HSE06 hybrid DFT predicts that the (100) face of NiLaGe3 (I4mm) (6.6 Å film) has a WF of 3.91 eV.
r2SCAN+rVV10 gives the (110) face of Al4NiSc (P21/m) (7.6 Å film) a WF of 4.14 eV.
BEEF-vdW gives the (10-10) face of Ga5IrZr3 (P-62m) (11.5 Å film) a WF of 3.81 eV.
rev-vdW-DF2 gives the (010) surface of ScMoB2 (Amm2) (4.9 Å film) a WF of 3.72 eV.
vdW-DF predicts that the (100) face of W2P3 (C2/m) (10.4 Å film) has a WF of 5.39 eV.
HSE06 hybrid DFT predicts that substitutional As on the Te site (site 4 of 4) in a sheet of TiZrSe2Te2 (1 in 12) has a WF of 5.40 eV.
r2SCAN meta-GGA gives the (100) face of AlTaY (P4/nmm) (4.1 Å film) a WF of 3.41 eV.
v2-sregTM predicts that the (110) face of Ir2MnHf (Fm-3m) (4.4 Å film) has a WF of 4.36 eV.